Relaxed structures from a DFT study of Bi on Si's site at the perfect screw dislocation in Si (Fd-3m)

They can include metastable forms and reference structures, such as a clean host or a free molecule. Learned potentials proposed many of the starting structures, and made any amorphous part.

The defect in the dipole's cell (BiSi575, charge +1), relaxed in r2SCAN:
576
Lattice="20.3435 -18.8596 1.9249 19.8426 18.8596 -1.9245 0 0 15.3992" pbc="T T T"
Si 28.885 9.814 -0.956
Si 13.288 8.966 -0.688
Si 26.652 9.073 -0.733
Si 13.281 6.611 -0.624
Si 15.507 9.772 -0.551
Si 24.411 13.006 -0.574
Si 17.764 5.877 -0.459
Si 24.437 5.927 -0.53
Si 19.973 9.039 -0.491
Si 22.194 9.843 -0.534
Si 15.505 12.129 -0.518
Si 22.188 12.201 -0.483
Si 19.982 6.683 -0.449
Si 17.723 12.93 -0.443
Si 17.791 3.524 -0.319
Si 17.701 15.285 -0.312
Si 19.913 16.098 -0.291
Si 13.569 -0.449 0.049
Si 15.732 0.369 -0.028
Si 39.061 0.374 0.01
Si 19.852 18.449 -0.044
Si 5.598 0.437 0.08
Si 28.789 0.539 0.287
Si 24.662 -3.477 0.397
Si 13.5 -2.808 0.359
Si 5.491 2.781 0.359
Si 34.52 3.463 0.391
Si 26.881 -2.679 0.541
Si 32.301 2.645 0.512
Si 11.316 -3.7 0.643
Si 7.721 3.507 0.608
Si 11.302 -6.019 0.718
Si 7.717 5.882 0.706
Si 29.15 -6.668 0.841
Si 30.012 6.67 0.846
Si 30.014 9.028 0.92
Si 9.051 -6.687 1.043
Si 9.934 9.017 0.974
Si 9.931 6.654 1.052
Si 31.364 -5.9 1.187
Si 27.75 3.686 1.246
Si 27.76 6.005 1.171
Si 12.168 9.762 1.193
Si 25.544 9.847 1.24
Si 31.354 -3.525 1.282
Si 14.41 5.847 1.347
Si 25.544 12.211 1.301
Si 6.762 -2.666 1.378
Si 12.204 2.68 1.35
Si 16.633 6.646 1.44
Si 23.323 6.707 1.406
Si 16.627 9.002 1.391
Si 23.316 9.064 1.373
Si 18.847 9.805 1.433
Si 14.383 12.912 1.395
Si 4.545 -3.491 1.501
Si 33.586 -2.804 1.531
Si 25.565 2.797 1.53
Si 14.425 3.489 1.493
Si 21.104 5.904 1.483
Si 18.839 12.16 1.477
Si 21.056 12.964 1.466
Si 10.285 -0.549 1.602
Si 18.915 2.738 1.639
Si 21.127 3.548 1.616
Si 21.029 15.317 1.606
Si 33.473 -0.46 1.809
Si 25.501 0.438 1.84
Si 23.336 -0.376 1.918
Si 2.202 0.397 1.911
Si 12.403 0.356 1.883
Si 18.988 0.388 1.904
Si 35.698 0.355 1.91
Si 16.78 -0.425 1.954
Si 6.677 -0.342 2.028
Si 19.155 -16.134 2.183
Si 21.378 -15.348 2.216
Si 21.28 -3.531 2.21
Si 16.826 -2.776 2.188
Si 14.615 -3.583 2.291
Si 23.493 -2.718 2.257
Si 35.652 2.698 2.266
Si 4.365 3.568 2.286
Si 21.372 -12.998 2.372
Si 16.874 -12.23 2.384
Si 23.581 -12.157 2.405
Si 16.808 -9.87 2.448
Si 19.073 -6.64 2.362
Si 14.622 -5.937 2.423
Si 21.314 -5.887 2.361
Si 14.647 -13.031 2.465
Si 23.626 -9.796 2.485
Si 25.804 -6.619 2.521
Si 10.152 -2.772 2.511
Si 12.405 -9.089 2.623
Si 18.969 -8.967 2.593
Si 25.833 -8.976 2.597
Si 12.409 -6.74 2.631
Si 28.047 -3.489 2.586
Si 31.15 3.479 2.557
Si 28.04 -5.857 2.706
Si 8.815 2.867 2.656
Si 31.145 5.843 2.696
Si 28.804 0.562 2.808
Si 8.711 0.562 2.931
Si 28.887 9.828 2.9
Si 7.932 -5.868 3.035
Si 11.062 5.85 3.045
Si 32.512 -6.747 3.11
Si 28.903 2.866 3.086
Si 26.658 9.072 3.145
Si 7.945 -3.499 3.154
Si 30.253 -2.769 3.229
Si 11.062 3.484 3.183
Si 13.286 6.637 3.232
Si 26.659 6.715 3.158
Si 13.281 8.999 3.168
Si 24.437 5.932 3.329
Si 15.507 9.781 3.3
Si 22.191 9.836 3.313
Si 15.499 12.137 3.332
Si 24.409 12.993 3.265
Si 34.713 -3.592 3.449
Si 17.757 5.87 3.388
Si 19.977 6.676 3.397
Si 19.97 9.032 3.355
Si 22.187 12.192 3.363
Si 17.718 12.939 3.408
Si 3.396 -2.728 3.484
Si 15.564 2.702 3.474
Si 17.78 3.514 3.525
Si 24.455 3.579 3.455
Si 17.694 15.295 3.541
Si 36.926 -2.788 3.552
Si 22.245 2.77 3.563
Si 19.905 16.104 3.564
Si 26.769 -0.338 3.712
Si 3.246 -0.39 3.825
Si 36.874 -0.435 3.783
Si 15.603 0.361 3.829
Si 22.292 0.421 3.832
Si 39.082 0.379 3.834
Si 19.833 18.453 3.829
Si 13.378 -0.455 3.93
Si 20.102 -0.396 3.859
Si 5.408 0.433 3.899
Si 32.499 0.355 3.857
Si 22.505 -16.118 4.114
Si 18.028 -15.355 4.14
Si 17.944 -3.541 4.136
Si 20.163 -2.747 4.107
Si 30.38 -0.547 4.138
Si 24.64 -3.481 4.244
Si 13.486 -2.799 4.209
Si 5.477 2.792 4.212
Si 18 -12.999 4.285
Si 24.694 -12.936 4.34
Si 20.218 -12.189 4.274
Si 15.744 -6.718 4.337
Si 22.446 -6.648 4.308
Si 17.955 -5.889 4.282
Si 34.516 3.484 4.252
Si 13.531 -12.244 4.438
Si 20.231 -9.83 4.364
Si 15.717 -9.077 4.39
Si 22.451 -9.005 4.358
Si 24.67 -5.843 4.399
Si 26.86 -2.662 4.363
Si 32.294 2.678 4.391
Si 26.918 -12.151 4.509
Si 13.509 -9.891 4.512
Si 26.938 -9.796 4.536
Si 11.255 -3.524 4.458
Si 7.66 3.683 4.496
Si 11.26 -5.899 4.556
Si 7.674 6.002 4.572
Si 29.155 -6.683 4.697
Si 30.014 6.65 4.688
Si 29.16 -9.041 4.775
Si 9.941 9.025 4.829
Si 30.005 9.014 4.768
Si 9.046 -6.668 4.902
Si 9.927 6.667 4.897
Si 31.406 -6.02 5.021
Si 27.8 5.883 5.035
Si 31.415 -3.701 5.096
Si 27.809 3.509 5.132
Si 12.167 9.778 5.072
Si 25.527 9.871 5.088
Si 6.772 -2.699 5.198
Si 12.215 2.651 5.228
Si 14.41 5.834 5.194
Si 16.629 9 5.238
Si 23.31 9.065 5.224
Si 25.529 12.223 5.155
Si 4.553 -3.511 5.338
Si 14.433 3.473 5.346
Si 21.096 5.908 5.332
Si 16.633 6.641 5.29
Si 23.313 6.709 5.257
Si 18.851 9.804 5.28
Si 18.843 12.161 5.321
Si 14.385 12.913 5.254
Si 21.064 12.968 5.312
Si 33.599 -2.812 5.38
Si 25.578 2.787 5.381
Si 21.04 15.324 5.449
Si 8.691 0.531 5.451
Si 18.907 2.74 5.484
Si 21.118 3.554 5.463
Si 33.663 -0.454 5.69
Si 6.574 -0.374 5.731
Si 18.967 0.389 5.731
Si 25.689 0.444 5.658
Si 16.774 -0.42 5.761
Si 23.464 -0.37 5.76
Si 2.197 0.409 5.805
Si 35.829 0.358 5.767
Si 12.299 0.326 5.877
Si 19.165 -16.131 6.026
Si 21.377 -15.322 6.048
Si 16.815 -2.767 6.034
Si 14.609 -3.587 6.136
Si 21.29 -3.523 6.065
Si 23.507 -2.712 6.115
Si 35.673 2.698 6.106
Si 4.359 3.572 6.14
Si 21.357 -12.964 6.183
Si 16.876 -12.214 6.23
Si 19.092 -6.685 6.197
Si 21.313 -5.879 6.206
Si 14.655 -13.018 6.326
Si 23.574 -12.155 6.258
Si 16.869 -9.857 6.28
Si 23.573 -9.799 6.294
Si 19.089 -9.043 6.26
Si 14.621 -5.941 6.265
Si 25.8 -9.013 6.424
Si 12.399 -6.73 6.434
Si 25.793 -6.65 6.361
Si 28.011 -3.499 6.407
Si 8.825 2.753 6.361
Si 31.121 3.48 6.435
Si 12.388 -9.087 6.452
Si 28.017 -5.865 6.548
Si 10.161 -2.882 6.504
Si 31.129 5.849 6.554
Si 30.36 -0.579 6.658
Si 28.877 9.815 6.744
Si 10.266 -0.577 6.781
Si 7.914 -5.863 6.894
Si 30.259 -2.884 6.935
Si 11.046 5.846 6.887
Si 32.507 -6.727 7.009
Si 7.915 -3.498 7.033
Si 11.031 3.479 7.006
Si 26.65 6.724 6.959
Si 13.292 8.966 7.011
Si 26.647 9.072 6.967
Si 28.913 2.756 7.078
Si 13.282 6.611 7.075
Si 15.51 9.772 7.148
Si 24.411 13.006 7.126
Si 17.764 5.879 7.24
Si 24.436 5.926 7.169
Si 19.973 9.04 7.208
Si 22.194 9.844 7.166
Si 15.506 12.129 7.181
Si 22.188 12.201 7.216
Si 34.71 -3.593 7.305
Si 3.416 -2.728 7.322
Si 15.579 2.715 7.334
Si 24.449 3.572 7.299
Si 19.982 6.684 7.251
Si 17.724 12.931 7.256
Si 36.92 -2.786 7.413
Si 22.237 2.769 7.403
Si 17.791 3.525 7.38
Si 17.701 15.285 7.386
Si 19.913 16.098 7.407
Si 32.394 0.321 7.561
Si 22.288 0.416 7.634
Si 3.377 -0.386 7.674
Si 13.568 -0.447 7.748
Si 20.08 -0.398 7.684
Si 26.665 -0.37 7.706
Si 36.872 -0.437 7.681
Si 15.729 0.377 7.672
Si 39.062 0.38 7.707
Si 19.852 18.449 7.651
Si 5.598 0.438 7.779
Si 20.152 -2.747 7.95
Si 22.492 -16.097 7.961
Si 18.04 -15.343 7.982
Si 17.939 -3.554 7.973
Si 28.784 0.532 7.986
Si 18.012 -12.989 8.123
Si 20.229 -12.183 8.113
Si 22.441 -6.659 8.149
Si 17.958 -5.911 8.107
Si 24.647 -3.501 8.096
Si 13.497 -2.805 8.059
Si 5.491 2.783 8.056
Si 34.523 3.467 8.087
Si 24.693 -12.931 8.195
Si 20.228 -9.827 8.156
Si 15.739 -9.079 8.215
Si 22.447 -9.016 8.199
Si 15.74 -6.721 8.183
Si 24.664 -5.859 8.243
Si 26.868 -2.693 8.239
Si 32.304 2.645 8.21
Si 13.518 -12.231 8.288
Si 13.512 -9.867 8.349
Si 11.314 -3.699 8.344
Si 7.721 3.508 8.307
Si 26.908 -12.129 8.406
Si 26.915 -9.778 8.398
Si 11.299 -6.018 8.418
Si 7.715 5.882 8.402
Si 29.149 -6.669 8.54
Si 30.01 6.669 8.545
Si 29.151 -9.033 8.619
Si 30.007 9.027 8.618
Si 9.049 -6.686 8.743
Si 9.938 9.017 8.667
Si 9.93 6.653 8.75
Si 31.363 -5.901 8.886
Si 27.749 3.684 8.945
Si 27.759 6.003 8.871
Si 12.171 9.761 8.89
Si 25.542 9.848 8.941
Si 31.353 -3.526 8.982
Si 14.411 5.848 9.048
Si 25.543 12.212 9.001
Si 6.762 -2.666 9.078
Si 12.204 2.681 9.05
Si 16.633 6.646 9.14
Si 23.323 6.707 9.106
Si 16.628 9.002 9.091
Si 23.316 9.064 9.074
Si 18.848 9.805 9.133
Si 14.383 12.911 9.094
Si 4.545 -3.491 9.2
Si 33.585 -2.805 9.231
Si 25.564 2.795 9.229
Si 14.424 3.491 9.194
Si 21.104 5.905 9.183
Si 18.839 12.16 9.176
Si 21.057 12.965 9.165
Si 10.285 -0.548 9.302
Si 18.915 2.74 9.338
Si 21.127 3.549 9.316
Si 21.029 15.318 9.305
Si 33.472 -0.461 9.508
Si 25.5 0.436 9.539
Si 23.335 -0.378 9.617
Si 2.203 0.397 9.598
Si 12.402 0.357 9.583
Si 18.987 0.39 9.603
Si 35.697 0.354 9.608
Si 16.778 -0.418 9.651
Si 6.677 -0.341 9.726
Si 19.158 -16.128 9.877
Si 21.369 -15.314 9.899
Si 21.279 -3.533 9.907
Si 16.822 -2.767 9.878
Si 21.351 -12.957 10.029
Si 19.087 -6.692 10.034
Si 21.306 -5.887 10.045
Si 14.614 -3.582 9.988
Si 23.49 -2.72 9.955
Si 35.652 2.698 9.962
Si 4.365 3.57 9.982
Si 16.874 -12.223 10.067
Si 23.568 -12.148 10.108
Si 16.866 -9.864 10.118
Si 23.573 -9.79 10.138
Si 19.086 -9.051 10.054
Si 14.621 -5.937 10.116
Si 14.652 -13.029 10.161
Si 25.796 -6.625 10.213
Si 10.151 -2.771 10.211
Si 12.394 -9.089 10.315
Si 25.793 -8.98 10.277
Si 12.408 -6.74 10.329
Si 28.042 -3.493 10.284
Si 31.151 3.478 10.255
Si 28.033 -5.861 10.403
Si 8.815 2.868 10.354
Si 31.146 5.843 10.394
Si 28.803 0.56 10.507
Si 8.71 0.562 10.631
Si 28.887 9.829 10.6
Si 7.931 -5.867 10.735
Si 11.062 5.851 10.743
Si 32.512 -6.748 10.808
Si 28.903 2.865 10.784
Si 26.658 9.072 10.845
Si 7.944 -3.498 10.854
Si 30.249 -2.772 10.928
Si 11.062 3.485 10.883
Si 13.286 6.637 10.932
Si 26.66 6.715 10.857
Si 13.282 8.999 10.867
Si 24.437 5.932 11.028
Si 15.508 9.78 11
Si 22.191 9.836 11.014
Si 15.499 12.136 11.031
Si 24.408 12.996 10.965
Si 34.712 -3.594 11.148
Si 17.757 5.87 11.088
Si 19.977 6.677 11.097
Si 19.971 9.033 11.056
Si 22.187 12.193 11.063
Si 17.718 12.938 11.108
Si 3.395 -2.724 11.182
Si 15.563 2.702 11.175
Si 17.78 3.514 11.226
Si 24.455 3.578 11.154
Si 17.693 15.294 11.241
Si 36.925 -2.791 11.251
Si 22.245 2.77 11.262
Si 19.905 16.102 11.264
Si 26.769 -0.338 11.411
Si 3.244 -0.385 11.519
Si 36.872 -0.44 11.48
Si 15.603 0.361 11.53
Si 22.292 0.421 11.53
Si 39.081 0.372 11.531
Si 19.832 18.452 11.528
Si 13.379 -0.455 11.63
Si 20.102 -0.396 11.557
Si 5.408 0.432 11.597
Si 32.497 0.352 11.556
Si 22.506 -16.117 11.784
Si 18.028 -15.356 11.834
Si 17.943 -3.541 11.815
Si 20.162 -2.747 11.801
Si 30.378 -0.549 11.836
Si 17.953 -5.889 11.932
Si 24.639 -3.481 11.941
Si 13.485 -2.799 11.907
Si 5.477 2.791 11.908
Si 34.515 3.48 11.949
Si 18 -12.999 11.967
Si 24.694 -12.934 12.031
Si 20.218 -12.191 11.96
Si 20.23 -9.83 11.952
Si 15.718 -9.079 12.04
Si 22.448 -9.005 12.044
Si 15.744 -6.719 12.028
Si 22.445 -6.648 11.991
Si 13.533 -12.246 12.131
Si 24.669 -5.843 12.093
Si 26.859 -2.663 12.061
Si 32.293 2.677 12.089
Si 26.918 -12.15 12.206
Si 13.51 -9.892 12.191
Si 26.938 -9.796 12.206
Si 11.255 -3.524 12.158
Si 7.66 3.684 12.194
Si 11.26 -5.899 12.254
Si 7.676 6.003 12.268
Si 29.153 -6.683 12.392
Si 30.017 6.651 12.387
Si 29.159 -9.041 12.462
Si 9.938 9.026 12.522
Si 30.012 9.014 12.464
Si 9.046 -6.668 12.601
Si 9.927 6.668 12.596
Si 31.405 -6.022 12.719
Si 27.802 5.884 12.734
Si 31.412 -3.704 12.794
Si 27.811 3.51 12.83
Si 12.165 9.778 12.77
Si 25.528 9.871 12.788
Si 6.772 -2.698 12.898
Si 12.214 2.651 12.928
Si 14.41 5.834 12.894
Si 16.628 9 12.939
Si 23.311 9.066 12.925
Si 25.529 12.224 12.854
Si 4.552 -3.507 13.038
Si 14.433 3.472 13.047
Si 21.096 5.907 13.032
Si 16.633 6.641 12.99
Si 23.314 6.709 12.957
Si 18.85 9.804 12.981
Si 18.843 12.161 13.022
Si 14.385 12.912 12.954
Si 21.063 12.968 13.012
Si 33.596 -2.819 13.078
Si 25.579 2.789 13.08
Si 21.04 15.324 13.15
Si 8.691 0.532 13.151
Si 18.907 2.739 13.184
Si 21.118 3.553 13.162
Si 33.657 -0.464 13.389
Si 6.573 -0.374 13.431
Si 18.967 0.388 13.43
Si 25.691 0.446 13.357
Si 16.777 -0.427 13.458
Si 23.465 -0.367 13.458
Si 35.822 0.342 13.466
Si 2.198 0.403 13.505
Si 12.3 0.326 13.577
Si 19.163 -16.139 13.718
Si 21.388 -15.36 13.729
Si 18.97 -8.963 13.722
Si 16.82 -2.777 13.725
Si 21.38 -13.01 13.838
Si 14.61 -3.588 13.833
Si 21.292 -3.519 13.762
Si 23.511 -2.708 13.813
Si 35.656 2.677 13.806
Si 4.363 3.565 13.84
Si 16.878 -12.222 13.913
Si 19.077 -6.629 13.868
Si 21.32 -5.877 13.89
Si 14.653 -13.021 14.023
Si 23.585 -12.164 13.961
Si 16.815 -9.863 13.953
Si 23.62 -9.804 13.95
Si 14.622 -5.942 13.957
Si 12.398 -9.088 14.142
Si 25.836 -9.009 14.107
Si 12.401 -6.731 14.131
Si 25.797 -6.645 14.055
Si 28.013 -3.495 14.106
Si 8.824 2.754 14.061
Si 31.124 3.482 14.134
Si 28.021 -5.862 14.245
Si 10.162 -2.882 14.204
Si 31.132 5.85 14.254
Si 30.359 -0.578 14.357
Si 10.266 -0.577 14.481
Si 7.915 -5.863 14.593
Si 30.261 -2.884 14.634
Si 11.045 5.846 14.587
Si 32.506 -6.727 14.707
Si 7.915 -3.498 14.733
Si 11.031 3.479 14.705
Si 26.651 6.725 14.659
Si 28.916 2.76 14.777
Si 34.709 -3.595 15.004
Si 3.415 -2.727 15.024
Si 15.58 2.71 15.033
Si 24.45 3.572 14.999
Si 36.919 -2.789 15.113
Si 22.238 2.768 15.102
Si 32.394 0.32 15.261
Si 22.289 0.416 15.334
Si 3.375 -0.384 15.379
Si 20.081 -0.399 15.384
Si 26.671 -0.36 15.405
Si 36.871 -0.441 15.382
Si 20.154 -2.75 15.65
Si 22.496 -16.104 15.661
Si 18.022 -15.382 15.681
Si 17.94 -3.554 15.673
Si 17.965 -13.035 15.823
Si 20.233 -12.448 15.809
Si 22.469 -6.598 15.85
Si 17.95 -5.912 15.807
Si 24.704 -12.939 15.895
Bi 20.229 -9.824 15.856
Si 15.737 -9.07 15.915
Si 22.7 -8.927 15.903
Si 15.732 -6.715 15.883
Si 24.695 -5.828 15.944
Si 13.522 -12.231 15.987
Si 13.512 -9.867 16.048
Si 26.916 -12.13 16.106
Si 26.924 -9.779 16.098
Si 29.157 -9.032 16.319
